First-principles data

When GaNiV [I4mm, No. 107] (lattice parameters set to VRuGa values) is calculated with HSE03, the theoretical band gap is 0.00 eV.